Computed values

| formula | case | theory | remark | result |
|---|---|---|---|---|
| interstitial H at the coincidence interface of B20 CoSi(001) with O-terminated α-quartz SiO2(0001) | area per solute 1.54 nm², supercell with 8:7 surface cells, rotation angle 0°, in-plane strains in SiO2 of 2.9% and 1.8% | RPBE | not checked against measurements; an idealized interface, with no sites tried inside the SiO2; the partner has distorted; the host has moments that may be an artifact; the interface was relaxed in a higher electronic state | segregation energy from an interstitial site in bulk CoSi (negative if bound) (most stable site) -1.06 eV |
| interstitial B at the B20 CoSi(001)/Ti-terminated TiN(111) interface | lowest-energy interstitial site, 1 solute per 1.15 nm², 6:15 surface-cell coincidence, twist 0°, TiN strain 1.5% and -2.4% | r2SCAN | not checked against measurements; an idealized interface, with no sites tried inside the TiN; the host has moments that may be an artifact; the interface was relaxed in a higher electronic state | segregation energy from an interstitial site in bulk CoSi (negative if bound) -2.90 eV |
| interstitial H at the coincidence interface of B20 CoSi(001) with Ti(0001) | 1.15 nm² of interface per solute atom, supercell with 6:15 surface cells, rotation angle 0°, in-plane strains in Ti of 3.4% and -0.5% | RPBE | not checked against measurements; an idealized interface, with no sites tried inside the Ti; the partner has distorted; the interface was relaxed in a higher electronic state | segregation energy from an interstitial site in bulk CoSi (negative if bound) (most stable site) -1.50 eV |